Simulation summary

- gaseous SnCl3(NH2), name: amidotrichlorotin: ωB97M-V//ωB97X-D3(BJ) Cl 3p contribution to the orbital occupied by the extra electron at the optimized anion geometry 41 %, Sn 5s contribution to the orbital occupied by the extra electron at the optimized anion geometry 31 %, Sn 5p contribution to the orbital occupied by the extra electron at the optimized anion geometry 20 %, RMS radius of the excess-electron orbital in the relaxed anion 2.2 Å